With DFT-PBEsol, we obtain for beta-trisilicon tetranitride (space group P63/m, #176) (-1.6% uniaxial strain along [0001]) (remark: doubtful) an electron effective mass of 0.69 m0. Experimentally, Si3N4 (amorphous) has an electron mass of 0.5 m_e (film, approximate value).